Compound & Symmetry & Case & Method & Remark & Result \\
\hline
MnSr2TeO6 & I4/m, no. 87 & - & SevenNet-0 (machine-learned potential) & not the ground state & frequency of the lowest Γ-point optical mode (negative values denote imaginary frequencies) -63.56 cm⁻¹ \\
barium cyanamide & R-3c, no. 167 & Al at the C position, 1/12 substitution & PBEsol & - & total magnetic moment per cell 0.995 μ_B; largest on-site spin moment 0.161 μ_B \\
Al6AgSr & P4/mmm, no. 123 & neutral Al vacancy (5-fold site), pure-element reservoirs, 32-atom supercell & vdW-DF2 & doubtful: it includes the strain energy of another functional's geometry & formation energy 0.8 eV \\
Co2LuGe2 & I4/mmm, no. 139 & (100) surface plane, 5.8-Å-thick slab & PBEsol & - & γ_surf 2.1 J/m² \\